At the r²SCAN level, a neutral vacant Mg site in Mg14CdZnO16 (#123) (Wyck. 4l, x/a = 0.26, y/b = 0, z/c = 0, Mg-rich chemical potential limit) shows an unrelaxed defect formation energy of 8.96 eV. According to r²SCAN, a neutral O vacancy in Sr2ZrIrO6 (I4/m) (site 8h at 0.21 0.3 0, O-rich) has an unrelaxed defect formation energy of 5.01 eV and a variation of the total magnetic moment of 0.0 μ_B. At the r²SCAN level, a neutral Mn vacancy in L12 MnNi3 (Pm-3m) (Mn-rich) shows an unrelaxed defect formation energy of 3.12 eV and a variation of the total magnetic moment of -3.9 μ_B. According to r²SCAN, a neutral Ga vacancy in InGa7N8 (Cm) (site 2a at 0.5 0 0.01, Ga-rich) has an unrelaxed defect formation energy of 8.02 eV and a variation of the total magnetic moment of 3 μ_B. According to r2SCAN+rVV10, a neutral H vacancy in Pb4(CO3)Cl6·H2O (P21/m) (H-rich) has an unrelaxed defect formation energy of 3.62 eV. According to r²SCAN, a neutral vacant Al site in BaAlGe (#187) (aluminum-rich environment) has an unrelaxed defect formation energy of 1.13 eV. At the r²SCAN level, a neutral vacant N site in Mn3PdN antiperovskite (nitrogen-rich environment) shows an unrelaxed defect formation energy of 1.91 eV and a variation of the total magnetic moment of 0.0 μ_B. According to r²SCAN, a neutral vacant B site in YIr4B4 (#86) (boron-rich environment) has an unrelaxed defect formation energy of 1.78 eV and a variation of the total magnetic moment of 0.0 μ_B. According to r2SCAN+rVV10, a neutral vacant Cs site in CsSn2Cl5 (#140) (cesium-rich environment) has an unrelaxed defect formation energy of 5.67 eV. According to r²SCAN, a neutral vacant Ir site in Nb3Ir (#223) (iridium-rich environment) has an unrelaxed defect formation energy of 5.50 eV and a variation of the total magnetic moment of 0.0 μ_B. At the r²SCAN level, a neutral vacant N site in Th3P4-type hafnium(IV) nitride (nitrogen-rich environment) shows an unrelaxed defect formation energy of 3.79 eV. At the r2SCAN+rVV10 level, a neutral Se vacancy in AgInTeSe (I212121) (Se-rich) shows an unrelaxed defect formation energy of 3.32 eV and a variation of the total magnetic moment of 0.0 μ_B. At the r²SCAN level, a neutral vacant Ir site in Ca2RuIrO6 (#12) (iridium-rich environment) shows an unrelaxed defect formation energy of 5.87 eV and a variation of the total magnetic moment of 3 μ_B. According to r²SCAN, a neutral vacant Zr site in Ni3Sn-type ZrNi3 (zirconium-rich environment) (remark: ends as Ni on Zr's site beside a vacancy of Ni) has an unrelaxed defect formation energy of 5.11 eV. According to r²SCAN, a neutral vacant Rh site in D019 MoRh3 (rhodium-rich environment) has an unrelaxed defect formation energy of 2.53 eV and a variation of the total magnetic moment of 0.0 μ_B. At the r²SCAN level, a neutral vacant Ag site in silver dichromate (#2) (2i site at (0.25, 0.65, 0.18), Ag-rich conditions) shows an unrelaxed defect formation energy of 1.85 eV and a variation of the total magnetic moment of 0.9 μ_B.